Computed values

hydroxylated α-Al2O3(0001), with 15.3 bridging OH per nm², F atom (bonded to Mo; accepting an H bond from O; one of 5 alike) of intact adsorbed MoF6, coverage 0.73 per nm² by r2SCAN on r2SCAN+rVV10 geometries (remark: a bond of the surface opens) => Bader effective charge of fluorine in the ground state -0.60 e, highest minus lowest initial-state F 1s core-level shift (CLS) among like atoms 0.31 eV
bare monoclinic HfO2(-111), F atom (bonded to C; one of 6 alike) of intact adsorbed octafluorocyclobutane, coverage 0.76 per nm² by r2SCAN on r2SCAN+rVV10 geometries => Bader effective charge of fluorine in the ground state -0.65 e, Bader atomic charge q(F) in the core-hole final state, hole charge counted 0.08 e, gain in QTAIM electron population of the adsorbate due to the core hole (exaggerates the charge transfer) 0.07, highest minus lowest initial-state F 1s core-level shift (CLS) among like atoms 0.26 eV